Computed values

Calculations on the gas-phase dissociative ionization e⁻ + HfCl3(OPh) → HfCl3⁺ + OPh + 2 e⁻ with ωB97M-V//ωB97X-D3(BJ) (remark: not checked against measurements) yield a thermochemical threshold energy at 0 K of 12.37 eV.
With r2SCAN, we obtain for La2Pd2Pb (space group P4/mbm) (r2SCAN structure) a product ρλ of resistivity and mean free path (constant mean free path, along a) of 21.6 ×10⁻¹⁶ Ω m², a product ρλ of resistivity and mean free path (constant mean free path, along c) of 17.5 ×10⁻¹⁶ Ω m² and a product ρλ of resistivity and mean free path (constant mean free path, from the conductivity's mean over directions) of 20.0 ×10⁻¹⁶ Ω m².
With ωB97M-V without VV10//ωB97X-D3(BJ), we obtain for gaseous SCl3 (name: sulfur trichloride) a dipole moment of 0.93 D.
With r2SCAN-D4/SMD//B3LYP-D4 with 12 explicit outer waters, we obtain for the aqueous equilibrium [SnCl2(H2O)2] + Cl⁻ ⇌ [SnCl3]⁻ + 2 H2O (remark: the same calculation in ωB97M-V/SMD missed its lab check; the method's mean absolute error on like measurements is 1.9 log units) a log10 of the binding constant at 25 °C of 1.7.